Simulation summary

The point defect Cu<sub>Ni</sub> (site 2 of 4) in Sc<sub>3</sub>Ni<sub>7</sub>P<sub>4</sub> in C2/m, No. 12 (1/14 substitution) was studied in r2SCAN, where its density of states within about 0.4 eV of the Fermi level equals 0.546 states/eV per atom.